Simulation summary

* Si vacancy with added H near the interface of HfO2/SiO2 on Si0.75Ge0.25(001) strained to Si, 3.1 Å into the Si0.75Ge0.25 from interface 1, its upper (001) face against SiO2: TASK (remark: one site in one model; shallow levels aren't counted) stable charge state at the VBM of Si0.75Ge0.25 0.00 e, favored charge state under n-type-limit conditions, EF = EC of Si0.75Ge0.25 -1 e
* gas-phase ion-pair formation e⁻ + B(NH2)(NHtBu)2 → B(NH2)(NHtBu)⁺ + NHtBu⁻ + e⁻: r2SCAN-D4//ωB97X-D3(BJ) (remark: not checked against measurements) Eth (thermochemical, 0 K) 9.32 eV
* amorphous In-Ga-Zn-O (In:Ga:Zn = 2:1:2), In atom (neighbours O at 2.03, 2.07, 2.08 and 2.13 Å; nearest metal In at 3.08 Å; 2.61 Å from the defect) at an O vacancy (charge +2; the missing O was bonded to 1 In and 3 Zn; nearest metals Zn at 1.9 Å, Zn at 2.4 Å, Zn at 2.4 Å, In at 2.6 Å and Zn at 3.1 Å): LAK on r2SCAN geometries (remark: such values missed their lab check, which had only other elements; a learned potential made the glass) ¹¹⁵In nuclear quadrupole coupling constant (C_Q) 389 MHz, EFG tensor asymmetry 0.46
* Mo(110)/w-Al0.67Sc0.33N(0001)/Mo(110) capacitor in short circuit, 8 cation planes thick, ordered alloy with zigzag chains of the rarer cation, bcc Mo strained to fit the film, single domain, with In in place of all the outermost cations at its top interface, polarized away from the top interface, planes counted from the interface that the polarization points away from: r2SCAN+rVV10 (remark: not checked against measurements; an interface reacted) out-of-plane polar off-centering of cations relative to anions in cation plane 7 0.49 Å, out-of-plane polar off-centering of cations relative to anions in cation plane 8 0.53 Å
* hydroxylated m-ZrO2(-111), 4.5 bridging OH groups per nm², ordered monolayer of the silanetriol C4H12O3Si (O-H* + R-Si(OH)3 → O-Si(OH)2R* + H2O, R = butyl), coverage 4.51 molecules nm⁻², 2 per surface cell: rev-vdW-DF2 (remark: this kind of calculation missed its lab check; such changes were mostly too negative; the silanes aren't cross-linked; includes a rearrangement of the surface) work function shift relative to the uncoated surface, from the vacuum potential step in the absence of band bending -0.05 eV
* amorphous InGaZnO4 of low density (4.75 g/cm³), Zn atom (bonded to 4 O; 3.65 Å from the defect) at an O vacancy (charge +2; the missing O was bonded to 3 In and 1 Ga; nearest metals In at 2.0 Å, In at 2.2 Å, Ga at 2.4 Å, In at 2.8 Å and Zn at 3.6 Å): LAK on r2SCAN geometries (remark: such values missed their lab check; a learned potential made the glass; includes a lasting rearrangement of the glass) ⁶⁷Zn C_Q 28.7 MHz
* bare AlSb(110) surface, neutral Ga atom on Al's site, surface cell area 1.61 nm²: r2SCAN+rVV10 (remark: this method missed its lab check) segregation energy from the sixth atomic layer to the top atomic layer, negative if favourable -0.16 eV, E(layer 2) − E(layer 6) 0.03 eV, E(layer 3) − E(layer 6) -0.01 eV, segregation energy from layer 6 to layer 4, negative if favorable 0.00 eV
* tantalum disilicide (P6_222), substitutional Zr impurity at the Si site (Zr_Si): RPBE on r2SCAN geometries (remark: not checked against measurements) heat of solution of zirconium (references: bulk Zr and bulk Si) 1.91 eV
* amorphous In-Ga-Zn-O (In:Ga:Zn = 3:2:1), O atom (bonded to 3 In and 1 Zn; 3.10 Å from the defect) at interstitial H (charge -1; as H on metal; nearest metals In at 1.8 Å, Zn at 2.1 Å, Ga at 2.7 Å, Zn at 3.1 Å and Ga at 3.5 Å): LAK on r2SCAN geometries (remark: such values missed their lab check; a learned potential made the glass; usually not the lowest form at this charge) ¹⁷O C_Q 2.32 MHz
* GaAl3P4 (P-43m), substitutional Li impurity at the Ga site (Li_Ga), ordered alloy: r²SCAN net atomic charge of Li from Bader analysis, defect charge state +4 0.86 e, net atomic charge of Li from Bader analysis, defect charge state -2 0.85 e
* silicon-rich hydrogenated amorphous silicon nitride (SiN:H) with 13% H (modelled as Si52N56H16), one NH3 molecule, at one cell's bottleneck, centred 1.74 Å from the nearest atom of the undisturbed glass, closest contact H to N 1.57 Å, at the transition state: r2SCAN+rVV10 (remark: the glass is a bond-switching model; for the intact gas, which may also react with the glass; the gas reacts beyond the saddle; a lower path may be missing) molecular Bader charge -0.16 e, longest molecular bond length 1.071 Å, displacement of the most displaced atom of the amorphous host 1.08 Å, glass-network distortion energy ΔE_dist 3.06 eV
* c-boron monoarsenide, interstitial Ni diffusion, path: the lowest for long-range travel, charge 0: GGA-PBEsol (remark: not checked against measurements) hydrostatic component of the migration elastic dipole, saddle vs orientation-averaged minimum, positive for lattice expansion 0.60 eV
* amorphous In-Ga oxide (In:Ga = 1:2), O atom (bonded to 3 Ga; 3.31 Å from the defect) at interstitial H (charge -1; as H on metal; nearest metals In at 1.8 Å, In at 1.9 Å, Ga at 2.6 Å, Ga at 3.0 Å and Ga at 3.1 Å): HSE06 on r2SCAN geometries (remark: such values missed their lab check; a learned potential made the glass; usually not the lowest form at this charge; includes a lasting rearrangement of the glass) ¹⁷O C_Q 5.10 MHz
* H loss from N(CH3)2* to give CH3NCH2* and H* on the Si-terminated (10-12) facet of NbSi2 already carrying 5.9 N adatoms per nm², 1.53 nm² surface supercell: optB88-vdW//rev-vdW-DF2 (remark: the same calculation in rev-vdW-DF2 missed its lab check on clean surfaces' barriers; the surface itself rearranges; the layer rearranges into a lower form than its reference; the layer has a lower arrangement that the search missed; the barrier may be too low, as DFT didn't follow the whole path) activation barrier for the back reaction starting from separately adsorbed products 1.20 eV
* single B atom on a freestanding 1H-WS2 monolayer with one S vacancy in the top surface: HSE06-D3(BJ) on r2SCAN+rVV10 geometries (remark: r2SCAN+rVV10 missed the one such barrier measured; bonds of the sheet break open; only between two bound sites, not for getting free; partly strain, at r2SCAN+rVV10's lattice constant) barrier to pass through the sheet from where it lands, from above 2.93 eV, barrier to pass through the sheet from where it lands, from below 0.82 eV
* hydrogen-covered InN(000-1), reaction In(CH3)3(g) + H* → In(CH3)2* + CH4(g) (exchange with a surface group; the molecule's C atom bonds to the surface group's H atom, and the rest of the molecule stays on the surface) at a surface N atom, θ_H = 0.75 ML, cell area 1.30 nm²: r2SCAN+rVV10 zero-point vibrational energy (ZPVE) correction to the barrier height, measured from the adsorbed state -0.14 eV, ZPE(TS) − ZPE(separated reactants) -0.10 eV, ΔE_ZPE of adsorption, prior to reaction 0.04 eV, ΔE_ZPE of the overall reaction, from separated reactants to separated products 0.00 eV